DFT results

When Ir at the Ga position (IrGa) in beta-gallia (charge +1, spin 1/2, on the Ga site with 6 O at a mean 2.00 Å, about Cs symmetry, nucleus: Ir with 6 O at 1.95 to 2.04 Å, part of the defect and with the most spin) is calculated with HSE06 (remark: transition-metal guests' couplings missed their lab check; much of the isotropic part may be the PAW potential's error; the PAW potential made test molecules' isotropic parts too large; the orbital term is left out, and may be large; the isotropic part lacks core polarization; in a test radical the isotropic part was over 25% off the all-electron value), the principal ¹⁹³Ir hyperfine value (smallest in size) is -41.0 MHz, the principal ¹⁹³Ir hyperfine value (middle in size) is -51.5 MHz and the principal ¹⁹³Ir hyperfine value (largest in size) is -111 MHz.